Simulation summary

TASK run on FeO (space group Fm-3m, cubic), geometry: r2SCAN+U finished: computed least direct gap = 0.61 eV
HSE06+D3 run on cubic BAs finished: computed least direct gap = 4.16 eV; vs experimental value: smallest direct gap = 4.12 eV (298 K, ellipsometry)
r²SCAN+rVV10 run on SrCd₂Sb₂ (space group P-3m1, trigonal) finished: computed least direct gap = 0.43 eV
LC-ωPBE run on MgS (space group F-43m), on the r2SCAN structure finished: computed least direct gap = 9.53 eV
evGW0 run on Hg₃AsS₄Cl (space group P6₃mc, hexagonal), structure relaxed at the r²SCAN level finished: computed least direct gap = 3.17 eV
r²SCANh run on K3GdF6 (space group P21/c) finished: computed least direct gap = 7.77 eV
PBE0 run on Na₂CdSnS₄ (space group C2, monoclinic), cell and ions relaxed in r2SCAN+rVV10 finished: computed least direct gap = 3.65 eV
B3LYP run on Li₂EuGeS₄ (space group I-42m, tetragonal) finished: computed least direct gap = 2.51 eV